scalar-relativistic PBE0 gives a free pair of neutral rubidium and barium atoms (pair energy minus the sum of the isolated-atom energies, lowest state found) (remark: not checked against measurements) an interaction energy (0.8 Å apart) of 613.7 eV, an interaction energy (0.9 Å apart) of 396.8 eV, an interaction energy (1 Å apart) of 269.4 eV, an interaction energy (1.1 Å apart) of 188.3 eV, an interaction energy (1.2 Å apart) of 133.8 eV and an interaction energy (1.3 Å apart) of 95.65 eV.
scalar-relativistic Hartree-Fock gives an isolated pair of neutral I and Ta atoms (lowest electronic state found, relative to the separate atoms) (remark: not checked against measurements; lacks spin-orbit coupling, which matters here) an interaction energy (1.8 Å apart) of 12.61 eV, an interaction energy (2 Å apart) of 4.144 eV, an interaction energy (2.2 Å apart) of 0.048 eV and an interaction energy (2.4 Å apart) of -1.813 eV.
scalar-relativistic LDA gives a free pair of neutral helium and iridium atoms (pair energy minus the sum of the isolated-atom energies, lowest state found) (remark: not checked against measurements) an interaction energy (0.1 Å apart) of 9429.8 eV, an interaction energy (0.125 Å apart) of 6432.0 eV, an interaction energy (0.15 Å apart) of 4582.8 eV, an interaction energy (0.2 Å apart) of 2534.2 eV, an interaction energy (0.25 Å apart) of 1542.3 eV and an interaction energy (0.3 Å apart) of 1010.3 eV.
scalar-relativistic PBE0 predicts that a free pair of neutral oxygen and germanium atoms (pair energy minus the sum of the isolated-atom energies, lowest state found) (remark: not checked against measurements) has an interaction energy (0.45 Å apart) of 700.2 eV, an interaction energy (0.5 Å apart) of 508.9 eV, an interaction energy (0.6 Å apart) of 285.0 eV, an interaction energy (0.7 Å apart) of 169.5 eV, an interaction energy (0.8 Å apart) of 102.7 eV and an interaction energy (0.9 Å apart) of 58.83 eV.
scalar-relativistic r²SCAN predicts that a free pair of neutral selenium and yttrium atoms (pair energy minus the sum of the isolated-atom energies, lowest state found) (remark: not checked against measurements) has an interaction energy (0.7 Å apart) of 645.8 eV, an interaction energy (0.8 Å apart) of 396.2 eV, an interaction energy (0.9 Å apart) of 255.7 eV, an interaction energy (1 Å apart) of 168.9 eV, an interaction energy (1.1 Å apart) of 111.9 eV and an interaction energy (1.2 Å apart) of 74.33 eV.
scalar-relativistic CCSD(T) predicts that a free pair of neutral chromium and arsenic atoms (pair energy minus the sum of the isolated-atom energies, lowest state found) (remark: not checked against measurements) has an interaction energy (1.6 Å apart) of 5.481 eV, an interaction energy (1.8 Å apart) of 0.642 eV, an interaction energy (2 Å apart) of -1.196 eV and an interaction energy (2.2 Å apart) of -1.717 eV.
scalar-relativistic LDA predicts that a free pair of neutral neon and rhenium atoms (pair energy minus the sum of the isolated-atom energies, lowest state found) (remark: not checked against measurements; lacks spin-orbit coupling, which matters here) has an interaction energy (0.9 Å apart) of 121.9 eV, an interaction energy (1 Å apart) of 77.39 eV, an interaction energy (1.1 Å apart) of 49.53 eV, an interaction energy (1.2 Å apart) of 31.92 eV, an interaction energy (1.3 Å apart) of 20.44 eV and an interaction energy (1.4 Å apart) of 13.10 eV.
scalar-relativistic Hartree-Fock gives a free pair of neutral cesium and tungsten atoms (pair energy minus the sum of the isolated-atom energies, lowest state found) (remark: not checked against measurements) an interaction energy (0.4 Å apart) of 8622.6 eV, an interaction energy (0.45 Å apart) of 5971.3 eV, an interaction energy (0.5 Å apart) of 4283.5 eV, an interaction energy (0.6 Å apart) of 2369.1 eV, an interaction energy (0.7 Å apart) of 1370.5 eV and an interaction energy (0.8 Å apart) of 821.7 eV.